HSE06@PBE run on CaSnCl₄ [P4/nmm], under 4 GPa finished: computed band gap = 3.6 eV